formula & system & theory & remark & s-orbital spin population in the atom's PAW sphere [electrons] & p component of the local spin magnetization in the PAW sphere [electrons] & d spin density integrated over the atom's PAW sphere [electrons] \\
\hline
low-density a-InGaZnO$_4$ model with ρ = 4.75 g·cm⁻³ & In atom (neighbours O at 2.12, 2.12, 2.16, 2.20 and 2.20 Å; nearest metal Zn at 2.98 Å; 5.64 Å from the defect) at an O vacancy holding one H (charge 0; as H on metal; the missing O was bonded to 2 Ga and 1 Zn; nearest metals Zn at 1.7 Å, Ga at 1.7 Å, Ga at 2.7 Å, Ga at 3.6 Å and In at 3.8 Å) & LAK on r²SCAN geometries & a learned potential made the glass; it may ionize in a larger cell; this form is never the stable one in HSE06 & 0.012 & 0.008 & 0.007 \\